DFT results

Crystal & Symmetry & experiment & Method & Remark & Result \\
\hline
SnGe2Si3N8 & Pm & - & r²SCAN0 & - & computed band gap 4.96 eV \\
tetragonal SrMnPbBi & I4/mmm & - & DFT-LDA & not the ground state & volume 26.9 Å³ per atom \\
tetragonal hafnium oxide & - & HfO2 (phase not stated): band gap = 5.8 eV (approximate value) & DFT-LDA & - & computed band gap 4.45 eV \\
Ba2TiOF6 & Cc & - & optB86b-vdW & doubtful & mean electron mass 7.37 electron masses \\